Computed values

TaNb3Mo4 (P2/m) by LDA -> calculated Eg 0.0 eV
niobium(III) oxide (Nb2O3) (C2/c, no. 15) by r2SCAN+D3(BJ)-ATM -> calculated Eg 0.0 eV